- TiTaPtAl3 (space group Amm2): MACE-MPA-0 (machine-learned potential) atomic volume 16 Å³ per atom